Formula, Space group, Case, Method, Result
SnGeSe2S2, P1, -, HSE06+D3(BJ), calculated VBM–CBM gap 2.51 eV
ReMoW₂S₈, "Imm2, #44", "bismuth dopant on a tungsten site, 1 out of 4", PBEsol+DMFT, largest persistent d-electron local moment in the paramagnet 0.147 μB; largest instantaneous d-shell moment m_inst 1.740 μB